Simulation summary

Compound, Case, Functional, Remark, Result
the reaction SiCl* + H* → HCl* + Si* on Ni(111), -, RPBE//rev-vdW-DF2, not checked against measurements, energy of reaction with all species adsorbed separately 1.80 eV
the reaction CH3CH(CH3)NCH* → CH3CH(CH3)N* + CH* on Al/Ni-terminated NiAl(110), -, rev-vdW-DF2, not checked against measurements, energy of reaction with all species adsorbed separately -0.19 eV
bare Ru(0001), "reaction GaMe3 → GaMe2* + Me* (dissociative adsorption), 1.01 nm² cell", RPBE//r2SCAN+rVV10, not checked against measurements, "reaction energy at the most stable site found, from separated reactants to product -0.87 eV"
SiBr2(a) → SiBr(a) + Br(a) on the Si-terminated (10-12) face of NbSi2, -, r2SCAN+rVV10//rev-vdW-DF2, not checked against measurements, energy of reaction with all species adsorbed separately -1.10 eV